First-principles data

AbbA–BccB–CbbC–BccB-stacked 4L GaSe, registry given bottom first, anions in caps by LDA (remark: not checked against measurements) => valence band maximum relative to the vacuum above -5.355 eV, conduction band minimum relative to the vacuum above -4.143 eV
Co substituting for Si at the Σ9 (221)[1-10] symmetric tilt grain boundary of fluorite CoSi<sub>2</sub>, 2.36 solutes per nm² of boundary by LDA (remark: a lower, rearranged form isn't counted; the functionals differ on the solute's moment) => magnetic moment of the Co solute 0.00 μB
MgO (space group Fm-3m), Ge on Mg's site, charge +1, spin 1/2, about Oh symmetry by DD-PBE0 on HSE06 geometries (remark: this charge is never the stable one) => net spin on all the Ge atoms 0.36 electrons, net spin on all the Mg atoms 0.04 electrons, net spin on all the O atoms 0.60 electrons
reaction NiCp(NO)* → Ni(Cp)* + NO* on Si-terminated NiSi2(111) precovered with 7.8 H per nm², supercell area of 1.15 nm² by RPBE//rev-vdW-DF2 (remark: the layer rearranges into a higher form than its reference, and a lower one may exist; the reactant is unbound in this method, so this means little) => activation barrier from the adsorbed reactant 0.59 eV
H<sub>2</sub>* + F* → HF* + H* on Rh(111) predosed to 11.9 F per nm², supercell area of 1.01 nm² by r2SCAN+rVV10//rev-vdW-DF2 (remark: not checked against measurements; an adsorbed state may be short-lived; the slab's lower magnetic state isn't used) => reaction energy (each species adsorbed separately) -1.63 eV
amorphous In-Ga-O with In:Ga = 1:2, Ga atom (bonded to 4 O; to 6 O without the defect; 2.28 Å from the defect) at an O vacancy holding two H (charge 0; as two H on metals; the missing O was bonded to 3 Ga; nearest metals Ga at 1.9 Å, Ga at 2.3 Å, Ga at 2.7 Å, Ga at 3.0 Å and Ga at 3.3 Å) by r2SCAN (remark: not checked against measurements; a learned potential made the glass; includes a lasting rearrangement of the glass; with the core hole its sign may differ) => initial-state Ga 1s binding-energy shift (relative to its element's mean in the defect-free film) 0.45 eV, initial-state Ga 1s binding-energy shift (relative to the same atom without the defect) 0.38 eV
surface step chd* → cyclo[CH<sub>2</sub>CHCHCHCHCH]* + H* on the Mo(110) surface carrying 2.9 preadsorbed (CH<sub>3</sub>)<sub>3</sub>CN per nm², 1.75 nm² cell, chd: 1,3-cyclohexadiene by r2SCAN+rVV10//rev-vdW-DF2 (remark: the same calculation in rev-vdW-DF2 missed its lab check on clean surfaces' barriers; the clean surface's cell may differ in width) => energy of the transition state less that on the clean surface, both relative to the gas 1.33 eV
monoclinic HfO<sub>2</sub>, Sr<sub>Hf</sub>–Cu<sub>i</sub> complex, charge 0, spin 1/2, about C1 symmetry, nucleus: Hf with 7 O at 2.04 to 2.24 Å and 1 Cu at 2.55 Å, 2.55 Å from the atom with the most spin by PBEsol on HSE06 geometries => net spin on the atom (in its Voronoi cell) -0.005 electrons
one added water molecule (whole or as two hydroxyls) in amorphous In-Ga-Zn oxide (In:Ga:Zn = 2:1:2), at a site beside a void where it rests at charge 0 as two hydroxyls, with O bonded to Ga at 1.85 Å, Zn at 1.97 Å, and O bonded to Zn at 2.01 Å, In at 2.13 Å, Fermi level at the conduction band minimum, against water vapour by HSE06 (relaxed in HSE06) (remark: a learned potential made the glass; not checked against measurements, and a related check on crystals missed; without dispersion; one site in one model) => formation energy (charge 0) -0.80 eV
an N vacancy near the interface of SiO2 on the polar faces of GaN, 3.2 Å into the GaN from interface 2, the N face, (000-1), of GaN against SiO2, at a site bonded to 4 Ga by TASK (remark: one site in one model; not converged with the cell's size; the same calculation in HSE06 missed its lab check) => effective correlation energy U (charge +2) 0.07 eV, effective correlation energy U (charge +1) 2.05 eV
shorted capacitor of wurtzite Al0.67Sc0.33N (0001) on Mo(110) and under Ti-ended TiN(111), 8 cation planes thick, ordered alloy with zigzag chains of the rarer cation, bcc Mo and rock-salt TiN strained to fit the film, abrupt single-domain model by RPBE on r2SCAN+rVV10 geometries (remark: not checked against measurements; the top electrode is strained by up to 5.6%) => difference between the polarities in the two interfaces' mean electron barrier (polarized up minus down) 0.35 eV, energy difference between the polarities (polarized up minus down) 0.80 J/m²
transition state of the gas-phase ligand exchange Ni(tmeda)Cl2 + SiH(CH3)3 → NiH(tmeda)Cl + SiCl(CH3)3, triplet path; tmeda: tetramethylethylenediamine by ωB97X-D3(BJ) => Ni-Cl distance (breaking bond) 2.41 Å, Ni-Cl Mayer bond order (breaking bond) 0.43, Si-H distance (breaking bond) 1.68 Å, Si-H Mayer bond order (breaking bond) 0.48, Ni-H distance (forming bond) 1.64 Å, Ni-H Mayer bond order (forming bond) 0.44
bilayer of GaSe-type GaInS2 (S-Ga-In-S from the bottom) in AbbA CbbC stacking, registry given bottom first, anions in caps by LDA (remark: not checked against measurements) => valence band maximum relative to the vacuum above -6.501 eV, conduction band minimum relative to the vacuum above -5.057 eV
heavily phosphorus-doped AlN (P63mc, 2.78% of the nitrogen replaced, 1.3×10²¹ dopant atoms/cm³), periodic neutral impurities, r2SCAN lattice of the undoped host, spin-orbit coupling neglected by LAK on r2SCAN geometries (remark: not checked against measurements) => number of free carriers per dopant in the host's bands 0.00
elementary step Si<sub>2</sub>H<sub>6</sub>* → SiH<sub>3</sub>SiH<sub>2</sub>* + H* on the Co/Si-terminated CoSi(100) surface precovered by 1.3 iPr-amd nm⁻², 1.56 nm² cell, iPr-amd: N,N'-diisopropylacetamidinate by r2SCAN+rVV10//rev-vdW-DF2 (remark: the same calculation in rev-vdW-DF2 missed its lab check on clean surfaces' barriers; it may split as it lands; the slab's lower magnetic state isn't used) => activation barrier from the adsorbed reactant 0.41 eV
cleavage by HF in water of the Si-O bond linking Si(C<sub>2</sub>H<sub>5</sub>)(CH<sub>3</sub>)<sub>2</sub> and OSiH<sub>3</sub> in a cluster model of a silylated oxide or low-k film, adduct-free direct pathway, 1 M etchant, 3 added explicit waters by B3LYP-D4/C-PCM (remark: this method missed its lab check) => Gibbs energy rise at 25 °C (between the two points that set ωB97M-V's barrier) 119.3 kJ/mol
amorphous In-Ga-Zn oxide (In:Ga:Zn = 1:4:1), O atom (neighbours Ga at 1.79 Å (which has 4 O), Ga at 1.88 Å (5 O), Ga at 2.21 Å (5 O); 3.57 Å from the defect) at an O vacancy (charge +2; the missing O was bonded to 1 In, 2 Ga and 1 Zn; nearest metals In at 2.4 Å, Ga at 2.5 Å, Zn at 2.7 Å, Ga at 2.8 Å and Zn at 3.2 Å) by r2SCAN (remark: such values missed their lab check; a learned potential made the glass; includes a lasting rearrangement of the glass) => quadrupole coupling C_Q of ¹⁷O -3.50 MHz, field-gradient asymmetry η 0.78
beta-N<sub>4</sub>Si<sub>3</sub>, Hf<sub>Si</sub>–Si<sub>N</sub> complex, lowest-energy structure taken separately for each charge by DD-r2SCAN (remark: the pair may not be bound; not checked against measurements) => transition level above valence band (-1/-2) 5.24 eV, pressure coefficient of the transition level's height above the valence band (-1/-2) 2 meV/GPa, pressure coefficient of the transition level's depth below the conduction band (-1/-2) 12 meV/GPa
monoclinic O<sub>2</sub>Zr, C<sub>O</sub>–F<sub>O</sub> complex, charge 0, spin 1/2, on the O site with 4 Zr at a mean 2.21 Å and the O site with 3 Zr at a mean 2.09 Å, about C1 symmetry, nucleus: Zr with 6 O at 2.08 to 2.26 Å and 1 C at 2.27 Å, 2.27 Å from the atom with the most spin by HSE06 (remark: this charge is never the stable one; the isotropic part is numerically unsure by about 3 MHz; the isotropic part lacks core polarization) => principal ⁹¹Zr hyperfine value (smallest in size) -33.3 MHz, principal ⁹¹Zr hyperfine value (middle in size) -34.0 MHz, principal ⁹¹Zr hyperfine value (largest in size) -56.9 MHz
RhCl3(ad) → RhCl2(ad) + Cl(ad) on Al/Rh-terminated RhAl(110) precovered with CH3CH(CH2)CH3 at 3.0 × 10¹⁴ cm⁻², lateral cell area: 1.01 nm² by optB88-vdW//rev-vdW-DF2 (remark: the same calculation in rev-vdW-DF2 missed its lab check on clean surfaces' barriers; the layer rearranges into a higher form than its reference, and a lower one may exist) => energy of the transition state relative to the gas-phase reactant -4.50 eV, energy of the transition state less that on the clean surface, both relative to the gas 0.05 eV
short-circuited TaN(111)/wz-Al<sub>0.86</sub>B<sub>0.14</sub>N(0001)/TaN(111) heterostructure with each electrode terminated by its N plane, 8-cation-layer film, minority cations ordered in zigzag chains, rocksalt TaN electrodes strained to the film lattice, monodomain by PBEsol on r2SCAN+rVV10 geometries (remark: the same calculation in HSE06 missed its lab check; an electrode reconstructed; an interface reacted) => electron barrier (interface that the polarization points away from) 2.84 eV, electron barrier (interface that the polarization points toward) 3.44 eV, hole barrier (interface that the polarization points away from) 1.65 eV, hole barrier (interface that the polarization points toward) 1.05 eV
gas-phase reaction RuCp2 + Si(OH)(OSiH3)3 → RuCp(OH) + Si(OSiH3)3(cyclo[CHCHCHCHCH]), second reactant: a molecular model of a lone silanol; surface modeled: silica by ωB97X-D3(BJ) => Ru-O distance (new bond in the first product) 1.87 Å, Ru-O Mayer bond order (new bond in the first product) 0.85, Hirshfeld charge on the Ru in the first product 0.35 e, Si-C distance (new bond in the second product) 1.87 Å, Si-C Mayer bond order (new bond in the second product) 0.98, Hirshfeld charge on the Si at the reaction site in the second product 0.56 e
the reaction Ru(C2H5)Cp(CO)2* → Ru(C2H4)Cp(CO)2* + H* on Ru(10-11) by r2SCAN+rVV10//rev-vdW-DF2 (remark: the same calculation in rev-vdW-DF2 missed its lab check; the barrier may be far too high, as the path may not begin at the reactant's lowest pose) => activation barrier from the adsorbed reactant 0.75 eV
Co(0001) with 1.2 F per nm² on its terrace, etch step *Co + *F → CoF(g) (the Co is an adatom, and takes F from the terrace), 0.84 nm² cell by RPBE//r2SCAN+rVV10 (remark: not checked against measurements; its electronic state is in doubt) => reaction energy (to the adsorbed product in its lowest form found) -0.64 eV
Ca<sub>4</sub>Hf<sub>3</sub>O<sub>10</sub> member of the Ruddlesden-Popper homologous series, epitaxial (001) film, 0% in-plane biaxial strain, P21/c symmetry by DD-PBE0 on r2SCAN+rVV10 geometries (remark: not checked against measurements; the Ruddlesden-Popper cell can't hold tilts that may lower it) => theoretical band gap 6.80 eV
ordered Hf<sub>0.5</sub>Zr<sub>0.5</sub>O<sub>2</sub> (space group Pc), point defect Sr<sub>Hf</sub>, total magnetic moment 1 μB for q = -1 and 0 μB for q = -2 by r2SCAN (remark: one charge is never the lowest (negative U); this method missed its lab check) => transition level above valence band (-1/-2) 0.38 eV, transition level below conduction band (-1/-2) 4.09 eV
free-standing α-PbO<sub>2</sub>-type (Pbcn) SnO<sub>2</sub>(001) slab with 4 cation layers, hkl relative to a 4.7 Å × 5.7 Å × 5.2 Å cell, unpassivated by r2SCAN+rVV10 (remark: not checked against measurements; it may have no barrier to the lower form; only metastable) => spacing between cation layers 1 and 2 (counted from the surface, mean of both faces) 2.600 Å, spacing between cation layers 2 and 3 (counted from the surface, mean of both faces) 2.640 Å
amorphous In-Ga-Zn oxide (In:Ga:Zn = 2:1:3), O atom (neighbours In at 2.15 Å (which has 6 O), In at 2.18 Å (6 O), In at 2.22 Å (6 O), In at 2.28 Å (5 O)), defect-free, quenched sample 3, 1 eV broadening, energy scale calibrated to ZnO's measured peak by r2SCAN with a full core hole (remark: such values missed their lab check; a learned potential made the glass) => peak energy of the O K-edge absorption (5th of 5 peaks) 544.4 eV
bare W(110), C atom (bonded to 2 H and C, and to 3 W of the surface) of intact adsorbed C2H4, coverage 0.88 per nm² by RPBE ΔSCF on r2SCAN+rVV10 geometries (remark: its lab check passed, but had no case like this) => core-level C 1s binding energy (from the Fermi level, calibrated to one measured line) 284.62 eV
zinc blende InP (space group F-43m), N<sub>P</sub>–O<sub>P</sub> complex, charge 0, spin 1/2, about Cs symmetry, nucleus: O with 3 In at 2.19 to 2.20 Å, part of the defect, 3.15 Å from the atom with the most spin by HSE06 => net p spin on the atom (in its PAW sphere) 0.022 electrons
hydroxylated α-Al2O3(0001), with 15.3 bridging OH per nm², reaction O-H* + O-SiH(NMe2)2* → (O)2SiH(NMe2)* + HNMe2 (later ligand exchange; following O-H* + SiH(NMe2)3 → O-SiH(NMe2)2* + HNMe2; the grafted Si is bonded to one O of the surface), 1.37 nm² cell by r2SCAN+rVV10 (remark: this method missed its lab check on barriers; a higher saddle may lie on the way; a lower path may exist; other bonds change too; the by-product is still bonded) => reverse barrier (from the adsorbed products) 0.68 eV
beta-Ga2O3 (space group C2/m), Ca on Ga's site next to Ti on Ga's site, charge +1, spin 1/2, on the Ga site with 6 O at a mean 2.00 Å and the Ga site with 6 O at a mean 2.00 Å, about C1 symmetry, nucleus: O with 3 Ga at 1.86 to 1.95 Å, 2.76 Å from the atom with the most spin by PBEsol on HSE06 geometries => isotropic ¹⁷O hyperfine coupling a -5.45 MHz, axial ¹⁷O hyperfine coupling b (A∥ = a + 2b) -11.3 MHz, quadrupole coupling eQVzz/h of ¹⁷O 5.86 MHz, net spin on the atom (in its Voronoi cell) 0.070 electrons